Simulation summary

m-HfO2(-111) surface with mixed hydroxylation, 2.3 bridging and 2.3 terminal OH per nm², reaction O-H* + O-Sn(NMe2)3* → (O)2Sn(NMe2)2* + HNMe2 (later ligand exchange; following O-H* + Sn(NMe2)4 → O-Sn(NMe2)3* + HNMe2; the grafted Sn is bonded to two O of the surface), cell cross-section 1.31 nm² parallel to the surface by ωB97M-V//r2SCAN+rVV10 (remark: r2SCAN+rVV10 missed its lab check on barriers; other bonds change too) -> overall barrier (largest rise from any state to a later one, desorption included) 2.08 eV
hydroxylated bixbyite In2O3(111), OH_br density = 3.4 nm⁻² (br = bridging), reaction O-InMe2* + OH → O-InMe(OH)* + Me (ligand's substitution by a radical; following O-H* + InMe3 → O-InMe2* + CH4; the grafted In is bonded to one O and one OH of the surface), cell cross-section 1.78 nm² parallel to the surface by HSE06-D3(BJ)//r2SCAN+rVV10 (remark: not checked against measurements; a barrierless path may exist; a lower path may exist; other bonds change too) -> overall barrier (largest rise from any state to a later one, desorption included) 0.19 eV
adsorbate-free m-ZrO2(-111), etch step *Zr + *OH + HBr(g) → *Zr-Br + H2O(g) (HBr turning OH into H2O; once the site has reacted with 1 HBr), simulation cell with a 1.33 nm² cross-section parallel to the surface by r2SCAN+rVV10 (remark: not checked against measurements; a higher saddle may lie on the way) -> overall barrier (largest rise from any state to a later one, desorption included) 0.54 eV
F out-diffusion at the Mo(111) surface, fluorine at 1.9 atoms/nm², resurfacing from the most favorable site at most 2.15 Å deep to the most favorable surface site by rev-vdW-DF2 (remark: not checked against measurements) -> overall barrier (without zero-point energy) 0.82 eV, zero-point correction to the barrier -0.01 eV, rate prefactor (300 °C) 4.6e+12 s⁻¹